First-principles data

When In3Al2P3Sb2 (R3m) is calculated with HSE06, the cell volume per atom is 27.0 Å³ per atom.

When Nb₆Ga₂C (P4/mmm) is calculated with LDA, the calculated electronic band gap is 0.00 eV.